formula  symmetry  functional  hole effective mass m_h* harmonically averaged over directions [m₀]  elastic stiffness coefficient c11 [GPa]  elastic stiffness coefficient c12 [GPa]  elastic stiffness coefficient c13 [GPa]  elastic stiffness coefficient c33 [GPa]
Ag3AuTe2  R32  DFT (PBEsol)  0.641  81.33  65.36  19.63  77.80